Computed values

aluminum nitride, Zr-C pair (Zr_{Al}–C_{N}), charge -1, spin 1/2, about Cs symmetry, nucleus: Al with 4 N at 1.84 to 1.90 Å, 3.22 Å from the atom with the most spin, mean of 2 alike by PBEsol on HSE06 geometries → quadrupole coupling constant C_Q(²⁷Al) -2.48 MHz, net spin within the atom's Voronoi cell 0.013 electrons